| compound | symmetry | case | theory | remark | result |
|---|---|---|---|---|---|
| Ta5WCo4 | P4/mmm, no. 123 | on the lattice of Ta5WMo4 | GGA-PBEsol | - | electronic DOS in a window of about ±0.2 eV centered on the Fermi energy 0.783 states/eV per atom; DOS spin polarization near EF 43.35 %; Voigt–Reuss–Hill shear modulus 46.59 GPa; E_Hill 125.7 GPa; C11 228.1 GPa; C12 102.0 GPa |
| CoAg | P4/nmm, no. 129 | - | r²SCAN | doubtful: it relaxed to a cell whose proportions differ from the given one's by over 8% | electronic DOS in a window of about ±0.2 eV centered on the Fermi energy 0.633 states/eV per atom; mean Fermi speed 4.340 10⁵ m/s; DOS spin polarization near EF -59.18 %; Voigt–Reuss–Hill shear modulus 41.54 GPa; E_Hill 112.5 GPa; C11 176.0 GPa |